{"compound": "nitrogen at the coincidence-lattice interface between the (0001) face of Ru and the (001) face of TiN", "system": "substitutional solute on the Ru sublattice at 1.4 Å from the interfacial plane, 1.01 nm² per solute, 16:11 supercell matching, rotation 4.3°, in-plane strain in TiN of 3.1% and -0.2%", "method": "r2SCAN", "remark": "not checked against measurements; an idealized interface, with no sites tried inside the TiN", "solute binding energy relative to an interstitial site in bulk Ru, negative if bound [eV]": -0.88}
{"compound": "hydrogen impurity at the (10-13)[1-210] symmetric tilt boundary in hexagonal close-packed ruthenium", "system": "one solute per 0.67 nm² of boundary area", "method": "r2SCAN", "remark": "this method missed its lab check", "energy change on moving the solute from an interstitial site in bulk Ru to the most stable segregation site [eV]": -0.24}